| Crystal | Case | Theory | Remark | Isotropic hyperfine coupling constant of ¹⁷⁷Hf [MHz] | b(¹⁷⁷Hf) in A∥ = a + 2b [MHz] |
|---|---|---|---|---|---|
| monoclinic hafnia | Ru dopant on a Hf site (RuHf), charge -1, spin 1/2, about C1 symmetry, nucleus: Hf with 7 O at 2.04 to 2.25 Å, 3.32 Å from the atom with the most spin | r2SCAN on HSE06 geometries | hardly checked against measurements for such a metal; the isotropic part lacks core polarization | 11.3 | 0.59 |